Calculated properties

stannite Cu₂CoSnS₄ by r²SCAN → root-mean-square displacement of Cu along one axis at 0 K 0.052 Å, root-mean-square displacement of Co along one axis at 0 K 0.046 Å, root-mean-square displacement of Sn along one axis at 0 K 0.038 Å, root-mean-square displacement of S along one axis at 0 K 0.050 Å
tetragonal intermetallic Ta₅Mo₄Mn [P4/mmm] by r²SCAN → ħω_p,a 7.1 eV, c-axis plasma frequency 5.9 eV
hexagonal SrAgAs (strontium silver arsenide) [P6₃/mmc], free carriers (electrons) by r2SCAN with spin–orbit coupling (remark: The undoped crystal's own electrons and holes change the coefficient by 10 μV/K or more up to 10¹⁸ per cm³ at 600 K and up to 10¹⁹ at 900 K, and the second set's often at heavier doping and lower temperature too. Those values hang on the gap, and on giving electrons and holes the same relaxation time. r2SCAN usually makes a gap too narrow. HSE06 gives these bands a gap of 0.32 eV) → Seebeck coefficient (1e+18 cm⁻³ doping, 600 K) -108 uV/K, Seebeck coefficient (1e+19 cm⁻³ doping, 600 K) -102 uV/K, Seebeck coefficient (1e+20 cm⁻³ doping, 600 K) -123 uV/K
trigonal BiGaSeO₆ [P3̄1c], evaluated at temperature T = 600 K by r²SCAN → phonon thermal conductivity (κph) 2.8 W/(m·K), κL (isotopically pure) 2.8 W/(m·K), κph with boundary scattering for 100 nm grains 2.4 W/(m·K), phononic thermal diffusivity 0.87 mm²/s, heat capacity at constant volume (Cv) 3.17 MJ/(m³ K), anharmonic linewidth/frequency (heat-capacity-weighted, %) 4.0